We ran HSE on interstitial Al in Ge4SeS3 (space group P-1) (an ordered alloy) (remark: a further charge may be stable; a lower state may be missing; this method missed its lab check) and found that its highest stable charge is 3 e and its lowest stable charge is 0.00 e.

We ran RPBE//rev-vdW-DF2 on the elementary step H2O* → OH* + H* over Ru(10-15) in the presence of 1.8 adsorbed PhEt molecules per nm² (1.69 nm² cell, PhEt: ethylbenzene) (remark: the clean surface's cell may differ in width) and found that its energy of the transition state less that on the clean surface, both relative to the gas is 0.12 eV.

When an O atom (bonded to Mo) of intact adsorbed MoO2Cl2 on bare bixbyite Y2O3(111) (coverage 0.52 per nm²) is calculated with r²SCAN+rVV10 (remark: partly dissociated, with a bond stretched by over 18%; at best metastable, as a reacted form is lower), the bond length O-Mo is 1.67 Å and the height above the adsorbate-free surface's top heavy atom is 3.0 Å.

When the (N_{P} + V_{In}) complex in zincblende InP (charge -3, C3v symmetry, atom: the defect's N, with 3 In as neighbours) is calculated with r²SCAN, the on-site force constant (stiffest axis, with all other atoms held) is 16.3 eV/Å², the on-site force constant (middle axis, with all other atoms held) is 16.2 eV/Å² and the on-site force constant (softest axis, with all other atoms held) is 1.98 eV/Å².

When an In atom (neighbours O at 2.06, 2.13, 2.19, 2.22 and 2.22 Å; nearest metal Ga at 3.04 Å; 1.96 Å from the defect) at an O vacancy (charge +2; the missing O was bonded to 2 In, 1 Ga and 1 Zn; nearest metals In at 2.0 Å, Ga at 2.1 Å, In at 2.6 Å, Zn at 2.8 Å and Zn at 3.2 Å) in amorphous In-Ga-Zn-O (In:Ga:Zn = 3:1:2) is calculated with LAK on r²SCAN geometries (remark: such values missed their lab check, which had only other elements; a learned potential made the glass; includes a lasting rearrangement of the glass), the quadrupole coupling C_Q of ¹¹⁵In is -81 MHz and the field-gradient asymmetry η is 0.72.

When the (Ti_{Hf} + Zr_{Hf}) complex in monoclinic HfO2 (space group No. 14) (charge +1, spin 1/2, about C1 symmetry, nucleus: O with 1 Ti at 2.06 Å, 1 Zr at 2.24 Å and 1 Hf at 2.27 Å, with the most spin) is calculated with DD-PBE0 on HSE06 geometries, the isotropic ¹⁷O hyperfine coupling a is -45.3 MHz, the axial ¹⁷O hyperfine coupling b (A∥ = a + 2b) is -120 MHz, the quadrupole coupling eQVzz/h of ¹⁷O is -13.4 MHz and the net spin on the atom (in its Voronoi cell) is 0.805 electrons.

When the Ir_{Ga} defect in zincblende GaP (space group No. 216) is calculated with r²SCAN, the Bader charge of the Ir atom (defect charge +2) is -0.13 e, the Bader charge of the Ir atom (defect charge +1) is -0.15 e, the Bader charge of the Ir atom (defect charge 0) is -0.21 e and the Bader charge of the Ir atom (defect charge -1) is -0.28 e.

When an O atom (neighbours Zn at 1.91 Å (which has 4 O), Zn at 1.94 Å (5 O), In at 2.07 Å (5 O), In at 2.34 Å (6 O)) in amorphous In-Zn mixed oxide with a molar In-to-Zn ratio of 5:1 (quenched, defect-free, sample ID 5, 1 eV broadening applied, energy calibrant: measured ZnO peak) is calculated with LAK with a full core hole on r²SCAN geometries (remark: not checked against measurements; a learned potential made the glass), the peak cross-section of the O K-edge absorption (1st of 2 peaks) is 0.95 Mb and the peak cross-section of the O K-edge absorption (2nd of 2 peaks) is 0.41 Mb.

We ran r²SCAN on the (Hf_{Al} + H_{i}) complex in theta-Al2O3 (charge -1, Cs symmetry, local vibrational mode: the highest of 3) and found that its isotope shift of the harmonic wavenumber (D in place of the defect's H) is -482.2 cm-1 and its harmonic H/D wavenumber ratio (D in place of the defect's H) is 1.389.

When interstitial Zn near the interface of amorphous HfO2 on amorphous In3GaZn2O8 (0.2 Å into the amorphous HfO2 from interface 2, bonded to 4 O at charge +2) is calculated with r²SCAN (remark: one site in one model; shallow levels aren't counted), the stable charge across the gap of amorphous In3GaZn2O8 is 2 e.

We ran HSE on the (Sn_{Ga} + V_{Ga}) complex in zincblende GaAs (M_tot = 2 μ_B at q = 0, M_tot = 1 μ_B at q = -1) (remark: the carrier changes its orbital on the way; such barriers missed their lab check, and real ones can be far lower) and found that its Marcus capture barrier (electron capture at charge 0) is 1.55 eV and its Marcus capture barrier (hole capture at charge -1) is 0.05 eV.

When the reactant complex of the gas-phase reaction MoCp2 + Si(OH)(NH2)3 → MoH(OSi(NH2)3)Cp2 (triplet; second reactant: a molecular model of a silanol on nitride; surface modeled: silicon nitride) is calculated with ωB97X-D3(BJ), the entropy at 298 K and 1 bar relative to the separated reactants is -157.4 J/(mol K), the total Hirshfeld charge on the first reactant's atoms is 0.04 e and the net spin population on the first reactant's atoms is 1.98.

When gaseous CH2=C=CH2 (name: allene) is calculated with G0W0@ωB97X-D3(BJ)//ωB97X-D3(BJ) (remark: not checked against measurements), the binding energy of occupied level 5 (counted from the highest, with levels of like energy grouped) is 22.9 eV and the binding energy of occupied level 6 (counted from the highest, with levels of like energy grouped) is 25.3 eV.

We ran rev-vdW-DF2 on the band of the Mo-Cl stretch of Cl bonded to Mo (mixed with the In-O stretch of OH bonded to Ga and In; one mode per cell) at the reacting site before the step O-H* + O-MoO2Cl* → (O)2MoO2* + HCl (earlier: MoO2Cl2 binds at O-H and loses Cl as HCl) on amorphous InGaZnO4 with 6.9 OH per nm² (1.2 nm² cell) (remark: one small patch, and a learned potential made the glass) and found that its mean length of the stretching bonds is 2.332 Å.

When the etch step HF(g) → F (on 1 Ta) + H (on 1 C) (HF breaking its H-F bond) on unpassivated TaC(100) surface (surface area of 1.29 nm² per cell) is calculated with RPBE//r²SCAN+rVV10 (remark: not checked against measurements), the activation barrier (from the adsorbed state) is 0.09 eV, the transition-state energy (relative to the separated reactants) is -0.02 eV and the reverse barrier is 0.83 eV.

We ran HISS on the (P_{Si} + V_{C}) complex in 4H-SiC (space group No. 186) (at the h site of Si and the k site of C, spin moment 1 μB in charge state 0 and 0 μB in charge state -1) (remark: such values missed their lab check) and found that its vertical emission energy if radiative (electron capture at charge 0) is 0.24 eV, its vertical photoionization energy (electron release from charge -1) is 1.50 eV, its vertical emission energy if radiative (hole capture at charge -1) is 2.18 eV and its vertical photoionization energy (hole release from charge 0) is 3.44 eV.

We ran r²SCAN+rVV10 on the etch step (*O)Si(OH)3 + H2O(g) + H2O(g) → *OH + H2O(g) + Si(OH)4(g) (H2O breaking the last Si-O back bond, with a second H2O as the proton's relay; once the site has reacted with 2 H2O) on amorphous SiO2 with 1.4 free OH per nm² (at the Si that starts bonded to O at 1.62, O at 1.63, O at 1.63 and O at 1.64 Å, whose 1.64 Å bond breaks, 1.45 nm² cell) (remark: not checked against measurements; one patch of a glass that a learned potential made; one site of one small amorphous model; the surface is metastable, as it has a lower form) and found that its co-adsorption energy of both molecules before reaction (negative if bound) is -2.42 eV, its reaction energy (from the separated reactants to the separated products) is 0.88 eV, its reaction energy (from the separated reactants to the separated products, at the best site found) is 0.76 eV, its reaction energy (from the separated reactants to the adsorbed products, before desorption) is -0.86 eV and its desorption energy of both gaseous products is 1.74 eV.

We ran rev-vdW-DF2 on the band of the antisymmetric Al-F stretch of F bonded to two Al (one mode per cell) at the reacting site after the step MoF6 → MoF5* + F* on pristine Al(111) slab (in-plane cell area of 1.1 nm²) (remark: the product may have lower forms) and found that its mean length of the stretching bonds is 1.922 Å.

When Si–N bond cleavage by aqueous HF2⁻ in the silicon nitride cluster model SiF3-NHSiH3 (4 extra explicit H2O, [etchant] = 1 M, associative pathway) is calculated with PBE0-D3(BJ)/SMD//B3LYP-D4 (remark: this method missed its lab check; ωB97M-V's Si-N barriers are far below those from measured etch rates), the Gibbs energy barrier at 25 °C (largest rise from the reactants or any minimum reached first) is 28.4 kJ/mol and the log10 of the Eyring rate per bond in s⁻¹ (25 °C, 1 mol/L of etchant) is 7.8.

We ran harmonic transition-state theory on rev-vdW-DF2 on the reaction Ti(CH3)Cl3* → Ti(CH2)Cl3* + H* on Al-terminated γ-TiAl(110) precovered with 6.6 C2H5 per nm² (1.37 nm² cell) (remark: this method missed its lab check on clean surfaces' barriers; the surface itself rearranges; the layer rearranges into a higher form than its reference, and a lower one may exist; may include a further rebuilding of the surface; may be too fast, as any rise to the separated fragments isn't counted) and found that its log10 of the reaction probability per collision from the gas (300 °C, if the layer doesn't block it) is -23.6.

When the surface reaction MoO2I2_ads → MoOI2_ads + O_ads on Mo(110) with 10.7 × 10¹⁴ cm⁻² of preadsorbed O (in-plane cell area 1.12 nm²) is calculated with harmonic transition-state theory on rev-vdW-DF2 (remark: this method missed its lab check on clean surfaces' barriers; the layer rearranges into a higher form than its reference, and a lower one may exist; it may split as it lands; the layer has a lower arrangement that the search missed; the barrier may be far too high, as the path may not begin at the reactant's lowest pose), the log10 of the forward rate constant in s⁻¹ (200 °C) is 5.8, the log10 of the forward rate constant in s⁻¹ (300 °C) is 7.0 and the log10 of the forward rate constant in s⁻¹ (400 °C) is 7.8.

When the reaction cyclo[CH(SiCl2)CHCHCHCH]* → cyclo[CH(SiCl)CHCHCHCH]* + Cl* on Mo/Si-terminated tetragonal MoSi2(110) is calculated with harmonic transition-state theory on optB88-vdW//rev-vdW-DF2 (remark: the same calculation in rev-vdW-DF2 missed its lab check on barriers), the log10 of the forward rate constant in s⁻¹ (200 °C) is 12.2, the log10 of the forward rate constant in s⁻¹ (300 °C) is 12.3, the log10 of the forward rate constant in s⁻¹ (400 °C) is 12.4 and the log10 of the backward rate constant in s⁻¹ (300 °C, per site at unit coverages) is 11.7.

We ran RPBE//r²SCAN+rVV10 on the reaction NH3 → NH2* + H* (dissociative adsorption) on adsorbate-free anatase TiO2(101) (in-plane supercell area of 1.16 nm²) (remark: r2SCAN+rVV10 missed its lab check on barriers) and found that its activation barrier (from the adsorbed state) is 1.22 eV, its transition-state energy (relative to the separated reactants) is 0.54 eV and its reverse barrier is 0.05 eV.

We ran TASK on r²SCAN+rVV10 geometries on a shorted capacitor of polar (Pca21) HfO2 (001) between Ir(111) electrodes (8 cation planes thick, fcc Ir strained to fit the film, abrupt single-domain model, polarization counted from cubic fluorite) (remark: the same calculation in r2SCAN+rVV10 missed its lab check; the electrode is strained by up to 6.4%; includes any change in the interface's bonding) and found that its change in the electron barrier on polarization switching (pointing away from the electrode minus toward it) is -0.34 eV.

When a surface O atom (bonded to H and La, and to Al of the adsorbate; donating an H bond to O; 0.4 Å above the adsorbate-free surface's top heavy atom) beside the adsorbed product of the step O-H* + O-AlEt2* → (O)2AlEt* + C2H6 (earlier: AlEt3 monomer binds at O-H and loses Et as C2H6) on hydroxylated (0001) surface of hexagonal La2O3 with 10.0 OH groups per nm² (at a coverage of 0.83/nm²) is calculated with HSE06 ΔSCF on r²SCAN+rVV10 geometries (remark: its lab check passed, but had no case like this; one of several forms of this termination; the surface is metastable, as it has a lower form; the substrate's O line converged slowly; the product may have lower forms; a little less sure, as it converged slowly), the core-level O 1s binding-energy shift (relative to the substrate's own line) is 2.64 eV.

We ran HSE06 on r²SCAN geometries on a Zn atom (bonded to 4 O; 3.83 Å from the defect) at interstitial H (charge -1; as H on metal; nearest metals In at 1.8 Å, In at 1.9 Å, Zn at 2.9 Å, Zn at 3.0 Å and Zn at 3.2 Å) in amorphous In-Zn mixed oxide with a molar In-to-Zn ratio of 1:1 (remark: such values missed their lab check; a learned potential made the glass; usually not the lowest form at this charge) and found that its quadrupole coupling C_Q of ⁶⁷Zn is 27.0 MHz.

We ran r²SCAN-D4//ωB97X-D3(BJ) on the gas-phase ion-pair formation e⁻ + Cr(CO)5(NCMe) → Cr(CO)5⁻ + MeCN⁺ + e⁻ (NCMe: acetonitrile) (remark: not checked against measurements; the double hybrid and the other functionals disagree) and found that its thermochemical threshold energy at 0 K is 10.65 eV.

When the (C_{B} + C_{B}) complex in h-BN (space group No. 194) (at the measured lattice, charge +1, spin 1/2, about C2v symmetry, nucleus: B with 3 N at 1.43 to 1.46 Å, 2.46 Å from the atom with the most spin) is calculated with r²SCAN on HSE06 geometries, the quadrupole coupling eQVzz/h of ¹¹B is 3.61 MHz and the net spin on the atom (in its Voronoi cell) is 0.003 electrons.

We ran r²SCAN+rVV10//rev-vdW-DF2 on Al(CH3)3 on the CH3CH(CH3)O-modified Al3Ti(110) slab (aluminum termination, initial CH3CH(CH3)O surface density 3.6 per nm²) (in-plane cell area 1.4 nm²) (remark: a rough estimate, and no saddle) and found that its energy to press the molecule through the layer, relative to the gas is 0.00 eV.

We ran GGA-PBEsol on random substitution of iridium by rhenium in cubic Ir (space group No. 225) (N_defects/N_sites = 2.9/100) and found that its density of states at the Fermi level is 0.87 states/(eV atom).

We ran DD-PBE0 on HSE06 geometries on the (Be_{Ga} + Fe_{Ga}) complex in wurtzite GaN (charge 0, spin 3, about C1 symmetry, nucleus: Be with 3 N at 1.71 to 1.72 Å, part of the defect, 3.16 Å from the atom with the most spin) (remark: a state with opposed spins is lower; not HSE06's ground state) and found that its isotropic ⁹Be hyperfine coupling a is -0.43 MHz, its axial ⁹Be hyperfine coupling b (A∥ = a + 2b) is -0.25 MHz, its quadrupole coupling eQVzz/h of ⁹Be is 2.07 MHz and its net spin on the atom (in its Voronoi cell) is 0.021 electrons.

We ran optB88-vdW//rev-vdW-DF2 on adsorbed SiHCl2 on Si-terminated NbSi2(10-12) carrying 5.2 pre-adsorbed I per nm² (in-plane cell area 1.53 nm²) (remark: the same calculation in rev-vdW-DF2 missed its lab check on clean surfaces) and found that its formation energy (against HCl(g), SiH4(g) and H2(g)) is -2.31 eV and its change in adsorption energy from the clean surface (positive if weaker) is 0.20 eV.